Simulation summary

When a C atom (in C2H5O; bonded to 2 H, O and C) of reacted EtOH (split into C2H5O (on Hf) and H (on O)) on bare a-HfO2 surface (adsorbate coverage of 0.84 per nm²) is calculated with PBEsol ΔSCF on r²SCAN+rVV10 geometries (remark: its lab check passed, but had no case like this; one small patch, and a learned potential made the glass; other products may be lower), the EB(C 1s) (adsorbate-free surface E_vac = 0, calibrated to one experimental line) is 291.62 eV.
When a C atom (in a molecule with no bond to the surface; bonded to 3 H and C; one of 4 alike) of intact adsorbed SiH3(NiPr2) on amorphous Al2O3 bearing 7.2 OH groups per square nanometer (adsorbate coverage of 0.90 per nm²) is calculated with HSE06 ΔSCF on r²SCAN+rVV10 geometries (remark: its lab check passed, but had no case like this; one small patch, and a learned potential made the glass; the surface is metastable, as it has a lower form), the EB(C 1s) (adsorbate-free surface E_vac = 0, calibrated to one experimental line) is 290.11 eV.
We ran PBEsol ΔSCF on r²SCAN+rVV10 geometries on a C atom (in a molecule with no bond to the surface; bonded to H, C and 2 Co) of intact adsorbed dicobalt hexacarbonyl tert-butylacetylene on α-cristobalite SiO2(101) surface with 4.9 single silanol groups per nm² (adsorbate coverage of 0.61 per nm²) (remark: its lab check passed, but had no case like this) and found that its EB(C 1s) (adsorbate-free surface E_vac = 0, calibrated to one experimental line) is 289.85 eV.
We ran HSE06 ΔSCF on r²SCAN+rVV10 geometries on a C atom (bonded to 3 H and N; one of 2 alike) of intact adsorbed HNMe2 on adsorbate-free β-Si3N4(10-10) (adsorbate coverage of 0.76 per nm²) (remark: its lab check passed, but had no case like this; a bond of the surface opens) and found that its EB(C 1s) (adsorbate-free surface E_vac = 0, calibrated to one experimental line) is 292.79 eV.
We ran r²SCAN ΔSCF on r²SCAN+rVV10 geometries on a C atom (bonded to 2 O and C, and to O of the surface) of intact adsorbed CF3COOH on hydroxylated m-ZrO2(-111) at a bridging OH coverage of 4.5 nm⁻² (adsorbate coverage of 0.75 per nm²) (remark: its lab check passed, but had no case like this; at best metastable, as a reacted form is lower; a bond of the surface opens) and found that its EB(C 1s) (adsorbate-free surface E_vac = 0, calibrated to one experimental line) is 294.15 eV.
When a C atom (in C4H11NSi; bonded to 3 H and C; 1.7 Å above the adsorbate-free surface's top heavy atom) of reacted SiH3(NEt2) (split into C4H11NSi (on O and Ru) and 2 × H (on Ru)) on (2×2)-O/Ru(0001) (0.25 ML, hcp hollow) (adsorbate coverage of 0.99 per nm²) is calculated with RPBE ΔSCF on r²SCAN+rVV10 geometries (remark: its lab check passed, but had no case like this; other products may be lower), the C 1s binding energy (referenced to the Fermi level, calibrated to one measured line) is 284.48 eV.
When a C atom (in CO; bonded to O, and to 3 Cu of the surface; one of 2 alike) of the adsorbed product of the step Co(C5H5)(CO)* → Co(C5H5)* + CO* (earlier: CoCp(CO)2 dissociates at its bond to CO) on bare Cu(111) (coverage 1.14 per nm²) is calculated with RPBE ΔSCF on r²SCAN+rVV10 geometries (remark: its lab check passed, but had no case like this; may be in another magnetic state; the product may have lower forms), the C 1s binding energy (referenced to the Fermi level, calibrated to one measured line) is 285.53 eV.